Compound & Space group & Method & Remark & Pd$_3$Zn$_2$O$_8$–Pt$_3$Zn$_2$O$_8$ mixing energy (C2/m endmembers as reference) [meV per atom] \\
\hline
PdPt$_2$Zn$_2$O$_8$ & No. 5 & hybrid DFT (HSE06) & doubtful: it includes the strain energy of another functional's geometry & -0.933 \\